crystal; symmetry; system; method; remark; result
Al2Pt; No. 225; isolated 1.88 nm thick (110) slab, 9-layer slab at 300 K, current in the [1-10] direction; PBEsol + non-self-consistent spin-orbit coupling on rescaled r2SCAN geometries; not checked against measurements; "width-normalized ballistic conductance at ΔEF = -0.2 eV 14.3 G₀/nm; width-normalized ballistic conductance at ΔEF = -0.1 eV 14.8 G₀/nm; width-normalized ballistic conductance at ΔEF = +0.1 eV 14.9 G₀/nm; width-normalized ballistic conductance at ΔEF = +0.2 eV 14.5 G₀/nm"
Al(N(CH3)2)2* + NiCl2* → Al(N(CH3)2)2Cl* + NiCl* on the Al-terminated NiAl(100) surface; -; -; harmonic transition-state theory on r2SCAN+rVV10//rev-vdW-DF2; "the same calculation in rev-vdW-DF2 missed its lab check on barriers; the saddle is only one stage's, and another may be higher; DFT didn't follow the whole path"; "log10 of the site-normalized forward rate constant in s⁻¹ at unit coverages, 200 °C 6.6; log10 of the site-normalized forward rate constant in s⁻¹ at unit coverages, 300 °C 7.9; log10 of the site-normalized forward rate constant in s⁻¹ at unit coverages, 400 °C 8.8; log10(k_rev/s⁻¹) at 300 °C, per site at unit coverages 6.1"
gaseous [LiCl]2; -; name: lithium chloride dimer; binary-encounter-Bethe (BEB) theory on Hartree-Fock orbitals with an ωB97M-V threshold; this method missed its lab check; maximum total electron-impact ionization cross section 9.94 Å²
one Li atom on free-standing monolayer 1H-MoS2 with two S vacancies, one in each face and as close as they can be, at 6% biaxial tension; -; -; rev-vdW-DF2 on r2SCAN+rVV10 geometries; not checked against measurements; through-plane migration barrier across the sheet from the landing site 1.69 eV
CrF3 bulk; R-3c; etch reaction CrF3(s) + H(Me2amd)(g) → CrF2(Me2amd)(g) + HF(g) (Me2amd = N,N'-dimethylacetamidinate); RPBE//r2SCAN+rVV10; only r2SCAN+rVV10 has a lab check's verdict; overall ΔE per removed atom 1.59 eV
Mo; No. 229; Ru on one Mo site paired with F displaced from the center of a second, vacant Mo site, cell with 108 lattice sites, actual separation 3.45 Å, nominal site separation 2.73 Å, no bridging host atom, F 5-fold coordinated to Mo; DFT (r2SCAN); "this method missed its lab check on indium's pairs in Cu and Ag; may include binding to the vacancy beside F"; binding energy of the complex (positive if association is favoured) 0.423 eV
amorphous indium-gallium oxide (3:1 In:Ga); -; O atom (neighbours Ga at 1.87 Å (which has 4 O), In at 2.19 Å (6 O), In at 2.33 Å (6 O), In at 2.46 Å (7 O)), defect-free, melt-quenched sample 7, broadened by 1 eV, energy scale aligned to the experimental peak of ZnO; LAK with a full core hole on r2SCAN geometries; "such values missed their lab check; a learned potential made the glass"; "photon energy at which the O K-edge absorption cross section first reaches 0.25 Mb 532.01 eV; center of mass of the O K-edge XAS spectrum between 528 and 548 eV 538.16 eV; oxygen K-edge absorption peak energy (1st of 2 peaks) 533.8 eV; hν at the 2nd of 2 O K-edge absorption maxima 538.6 eV"
reaction Ru(chd)(CO)3* → Ru(chd)(CO)2* + CO* on Al-terminated RuAl(100) precovered with 22.3 Ru per nm²; -; 1.61 nm² cell, chd: 1,3-cyclohexadiene; harmonic transition-state theory on r2SCAN+rVV10//rev-vdW-DF2; "the same calculation in rev-vdW-DF2 missed its lab check on clean surfaces' barriers; the surface itself rearranges; may include the slab's own magnetism; the layer rearranges into a higher form than its reference, and a lower one may exist; an adsorbate's ring lies on the surface, and has nearly left its metal; it may split as it lands; the barrier may be too high, as the path starts above the reactants' lowest state; the search may have missed a lower arrangement of the layer; may be too fast, as any rise to the separated fragments isn't counted"; "log10 kf(200 °C) in s⁻¹ 8.3; log10 kf(300 °C) in s⁻¹ 9.2; log10 kf(400 °C) in s⁻¹ 9.8"
gaseous SiMe2(iPr); -; name: isopropyldimethylsilicon; G0W0@ωB97X-D3(BJ)//ωB97X-D3(BJ); not checked against measurements; "vertical ionization energy from occupied level 7 (counted from the HOMO, degenerate levels as one) 14.0 eV; vertical ionization energy from occupied level 8 (counted from the HOMO, degenerate levels as one) 14.3 eV; vertical ionization energy from occupied level 9 (counted from the HOMO, degenerate levels as one) 14.6 eV; vertical ionization energy from occupied level 10 (counted from the HOMO, degenerate levels as one) 15.3 eV; vertical ionization energy from occupied level 11 (counted from the HOMO, degenerate levels as one) 16.0 eV; vertical ionization energy from occupied level 12 (counted from the HOMO, degenerate levels as one) 19.3 eV"
antimonselite (Sb2Se3); -; Pd_Sb defect, at the 4c position, 5 × Se at ⟨d⟩ = 2.84 Å; r2SCAN+rVV10; -; "QTAIM charge of the Pd atom with the defect in the +1 charge state 0.34 e; QTAIM charge of the Pd atom with the defect in the 0 charge state 0.31 e; QTAIM charge of the Pd atom with the defect in the -1 charge state 0.24 e; QTAIM charge of the Pd atom with the defect in the -3 charge state -0.12 e"
Al_Ga-F complex near the a-HfO2/a-InGaZnO4 interface; -; distance from interface 1 into the amorphous InGaZnO4: 2.9 Å; HISS; "one site in one model; not checked against measurements"; "energy released on binding a free F atom, with the defect in charge state +1 both before and after 3.09 eV; energy released on binding a free F atom, with the defect in charge state 0 both before and after 2.00 eV; Eb(F) at EF = EV of a-InGaZnO4 (vs. free F atom, Eb > 0 means bound) 1.33 eV; binding energy of F relative to a free F atom (positive if bound), Fermi level at midgap of amorphous InGaZnO4 2.65 eV"
amorphous mixed oxide of indium, gallium and zinc in the atomic proportions 1:3:6; -; O atom (bonded to 1 Ga and 3 Zn at 1.87 to 2.05 Å), defect-free, melt-quenched sample 8; LAK on r2SCAN geometries; "such values missed their lab check; a learned potential made the glass"; electric quadrupole coupling constant C_Q of the O-17 nucleus 2.28 MHz